| Formula | Symmetry | Case | Theory | Substitution energy E_sub [eV] |
|---|---|---|---|---|
| Hf2ZrTiSe8 | P2/m | V substituting for Hf, 1 in 6 | r²SCAN+D3(BJ) | 2.58 |
| MgLaY | I4mm | In substituting for Mg, 1 in 9 | MACE-MPA-0 (machine-learned potential) | -0.83 |